DFT results

| compound | case | functional | remark | average distance from Cd to its nearest neighbors [Å] | magnitude of the Cd off-centring from the lattice site [Å] | mean undoped-host bond length at the substitution site [Å] |
|---|---|---|---|---|---|---|
| heavily doped AlP (F-43m) with 3.12% substitution of Al by Cd ([Cd] = 7.6×10²⁰ cm⁻³) | neutral dopants in a periodic supercell, lattice constants fixed at the undoped r2SCAN values, -43m site symmetry | r2SCAN | not checked against measurements | 2.518 | 0.00 | 2.372 |